DFT results

formula & symmetry & system & theory & remark & result \\
\hline
ZrO$_{2}$ (Pca2₁) doped with Ti at 3.12% of the cation sublattice & - & stress-free boundary conditions, one quasirandom Zr$_{31}$TiO$_{64}$ simulation cell, whole-cell polarization switching that swaps polar and spacer layers & GGA-PBEsol & not checked against measurements; another path to the same state is lower & ferroelectric switching energy barrier 97.0 meV per formula unit \\
H-terminated Si$_{0.5}$Ge$_{0.5}$(100)-(2×1) surface with one H per dimer atom & - & etch step (*Ge)2(*SiH)GeH + H2O(g) → (*Ge)2GeH(OH) + *SiH2 (H2O breaking the Ge-Si dimer bond), 1.22 nm^2 surface supercell & ωB97M-V//r2SCAN+rVV10 & not checked against measurements; one random arrangement of the alloy & initial-state adsorption energy E$_{ads}$ (negative values indicate binding) -0.26 eV; product energy with respect to the separated reactants -0.12 eV \\
pristine m-HfO$_{2}$(-111) & - & ordered monolayer of the phosphonic acid C11H26NO3P (R-PO(OH)2 → RPO3H* + H*, R = 11-aminoundecyl, H* on a surface anion), molecules packed at 4.58 per nm², 2 to a cell & BEEF-vdW on rev-vdW-DF2 geometries & not checked against measurements; a proton has passed between the heads, so the equation gives their average form & ΔE$_{rxn}$ per molecule (vs uncoated surface + gas, negative if favourable) -2.61 eV \\
BaPd$_{2}$Sb$_{2}$ & P4/nmm & structure optimized with r2SCAN & PBEsol + Boltzmann transport with a constant mean free path & not checked against measurements & transverse orbital magnetoresistance ratio averaged over three axes for field times mean free path of 100 T nm 4.2 %; transverse orbital magnetoresistance ratio averaged over three axes for field times mean free path of 1000 T nm 77 %; longitudinal orbital MR (three-axis average, field × mean free path = 100 T nm) 1.9 %; longitudinal orbital MR (three-axis average, field × mean free path = 1000 T nm) 19 % \\
amorphous indium gallium zinc oxide with an atomic ratio of In:Ga:Zn = 3:1:1 & - & O atom (bonded to 1 In and 2 Ga; 2.42 Å from the defect) at an O vacancy holding one H (charge -1; as H on metal; the missing O was bonded to 3 In and 1 Ga; nearest metals Ga at 1.7 Å, In at 2.4 Å, In at 2.6 Å, In at 2.9 Å and In at 3.4 Å) & r²SCAN & not checked against measurements; a learned potential made the glass; it may ionize in a larger cell; metals trap two of the electrons, and in HSE06 such forms are almost never as stable as charge +1; includes a lasting rearrangement of the glass; without the cell's charged background, about 0.2 eV higher per unit of positive charge; with the core hole its sign may differ & initial-state O 1s binding energy relative to the average for oxygen in the defect-free film -0.24 eV; initial-state O 1s core-level binding energy shift relative to the same atom in the defect-free structure -0.46 eV \\
Al$_{3}$Sc(111) slab with Al/Sc termination and a N(CH$_{3}$)$_{2}$ adsorbate layer & - & cell cross-section 1.16 nm^2 & r2SCAN+rVV10//rev-vdW-DF2 & not checked against measurements; the surface itself rearranges & adlayer formation energy per adsorbate at 6.0 nm⁻², from CH$_{4}$(g), NH$_{3}$(g) and H$_{2}$(g) 1.82 eV \\
methylated a-SiO$_{2}$ slab modeling SiOCH, bearing 2.8 Si-CH$_{3}$ groups and 1.4 OH groups per nm² & - & reaction C-H* + RuO4 → C-(RuO4·H)* at a full inhibitor layer of butyl(dimethylamino)dimethylsilane (bound by SiMe2(nBu)(NMe2) + H* → SiC6H15* + C2H7N; 0.7 per nm²), A = 1.45 nm², P = 10 Pa & transition-state theory on HSE06-D3(BJ)//r2SCAN+rVV10 & not checked against measurements; one patch of a glass that a learned potential made; the slab may have a lower form; with estimated vibrations & log10 of the first-order rate constant for reaction of the adsorbed species, in s⁻¹, at 250 °C 0.4 \\
gas-phase dissociative electron attachment e⁻ + BH2Me → BHMe⁻ + H & - & - & B2GP-PLYP-D3(BJ)//ωB97X-D3(BJ) & not checked against measurements & thermodynamic threshold energy at 0 K 4.48 eV \\
a-Si$_{3}$N$_{4}$ surface bearing 4.3 NH$_{2}$ groups and 4.3 NH groups per nm² & - & reaction [C2H2O2]H* + RuO4 → [C2H2O2]ORuO2(OH)* at a full inhibitor layer of acetic acid (bound by AcOH + NH2* → C2H3O2* + NH3; 4.3 per nm²), A = 1.16 nm², P = 10 Pa & transition-state theory on optB88-vdW//r2SCAN+rVV10 & not checked against measurements; from a constrained structure, not a true saddle; its edge-sharing tetrahedra may be unusually reactive; one patch of a glass that a learned potential made; the slab has a lower form; with estimated vibrations & log10 of the net rate per site in s⁻¹ at 150 °C, ignoring competing reactions -5.1; log10 of the net rate per site in s⁻¹ at 250 °C, ignoring competing reactions -4.5; log10 of the net rate per site in s⁻¹ at 350 °C, ignoring competing reactions -5.7 \\
bare Mo(110) & - & reaction F* + SiF3* → SiF4 (ligand's removal by a reducing agent's fragment; following SiF4 → SiF3* + F*; the grafted Si is bonded to three Mo of the surface), 1.12 nm² cell & r2SCAN+rVV10 & not checked against measurements & reaction energy to the separated products 1.46 eV; reaction energy to the adsorbed products, before desorption 0.61 eV; ΔE$_{des}$ of the gaseous product 0.85 eV \\
amorphous indium gallium zinc oxide with an atomic ratio of In:Ga:Zn = 1:2:1 & - & Ga atom (bonded to 5 O; to 4 O without the defect; 3.86 Å from the defect) at an O vacancy holding one H (charge +1; as H on metal; the missing O was bonded to 3 Ga; nearest metals Ga at 1.7 Å, Ga at 2.7 Å, Zn at 3.2 Å, Ga at 3.3 Å and Zn at 3.5 Å) & LAK on r2SCAN geometries & such values missed their lab check; a learned potential made the glass & ⁷¹Ga C_Q 14.0 MHz \\
silicon vacancy on the silicon-terminated (111) face of B20-type RhSi & - & bulk-truncated surface, most stable termination & RPBE + transition-state theory with r2SCAN vibrations & the same calculation in r2SCAN missed its lab check on pure metals' adatoms; this ideal face wouldn't be stable in equilibrium & log10 of the defect diffusivity in cm²/s at 300 °C -10.8; log10 of the surface-layer thickness–diffusivity product for mass transport (δD, cm^3 s^-1), 100 °C, at exact stoichiometry -28.3; log10 of the surface-layer thickness–diffusivity product for mass transport (δD, cm^3 s^-1), 300 °C, at exact stoichiometry -22.1; log10 of the surface-layer thickness–diffusivity product for mass transport (δD, cm^3 s^-1), 400 °C, at exact stoichiometry -20.4 \\
gaseous ReH3 & - & name: rhenium trihydride & ωB97X-D3(BJ) & a ground state's spin is unsure & E$_{ZPE}$ 0.435 eV \\
Al(N(CH3)2) adsorbed on Al-terminated θ-CuAl2(001) precovered with 13.7 O per nm² & - & cell cross-section 1.46 nm^2 & optB88-vdW//rev-vdW-DF2 & the same calculation in rev-vdW-DF2 missed its lab check on clean surfaces; the surface itself rearranges; the layer rearranges into a lower form than its reference; may include a further rebuilding of the surface & formation energy referenced to solid Al and gas-phase CH$_{4}$, NH$_{3}$ and H$_{2}$ 0.06 eV; change in adsorption energy relative to the clean surface (positive = weaker binding) -0.74 eV \\
cation-codoped polar orthorhombic ZrO$_{2}$ containing Al (6.25% of cation sites) and Ta (6.25% of cation sites) & - & (001) thin film under -2% epitaxial strain, equal biaxial, one Zr$_{28}$Al$_{2}$Ta$_{2}$O$_{64}$ SQS supercell, single-domain, Cartesian 1 along the longest lattice vector of the polar cell, 3 along +P with fluorite as the zero of polarization & GGA-PBEsol & not checked against measurements & elastic stiffness constant C$_{11}$ 407 GPa; elastic stiffness constant C$_{22}$ 375 GPa; elastic stiffness constant C$_{33}$ 395 GPa; elastic stiffness constant C$_{23}$ 145 GPa; elastic stiffness constant C$_{13}$ 126 GPa; elastic stiffness constant C$_{12}$ 178 GPa \\
amorphous form of Ga$_{2}$O$_{3}$ & - & Ga atom (bonded to 6 O; to 5 O without the defect; 3.87 Å from the defect) at an O vacancy holding two H (charge +2; as one H on metal and a hydroxyl; the missing O was bonded to 3 Ga; nearest metals Ga at 1.8 Å, Ga at 1.9 Å, Ga at 2.2 Å, Ga at 2.8 Å and Ga at 2.9 Å) & r²SCAN & not checked against measurements; a learned potential made the glass; without the cell's charged background, about 0.2 eV higher per unit of positive charge; with the core hole its sign may differ & initial-state Ga 1s binding energy relative to the average for gallium in the defect-free film -0.13 eV; initial-state Ga 1s core-level binding energy shift relative to the same atom in the defect-free structure 0.07 eV \\